Formula; Space group; Theory; Remark; Magnetization M [μB/atom]
Cd2Ti4N3; P-6m2; DFT (r2SCAN); -; 0.00
ScNi3; P4_12_12; DFT (r2SCAN); -; 0.14
KSc22C17; P-1; DFT (r2SCAN); -; 0.00
NaCa11Sb6; P4/nmm; r²SCAN+rVV10; the magnetic order is undecided; 0.06
Li2Mg2Hg3Al2S9; P1; r²SCAN+rVV10; -; 0.00
YAgTe2; P-42_1m; r²SCANh; -; 0.00
InAl2As3; Cmc2_1; r²SCAN+rVV10; -; 0.00
RbCaVO4; P2_1/m; DFT (r2SCAN); -; 0.00
BaSrTi2O6; I4mm; DFT (r2SCAN); -; 0.00
MgIr2Al; P4/mmm; DFT (r2SCAN); -; 0.00
Ta4Pb; P4/nmm; DFT (r2SCAN); -; 0.00
Ba15V32O77(AsO3)2(SeO3)15; Pm; DFT (r2SCAN); -; 0.00
AgTaO3; R-3c; DFT (r2SCAN); -; 0.00
KV2Mo2O8(AsO4); P212121; r²SCAN+rVV10; -; 0.00
Zr2SnSi3; Cmcm; DFT (r2SCAN); -; 0.00
Lu2Ge2O7; P2_1; DFT (r2SCAN); -; 0.00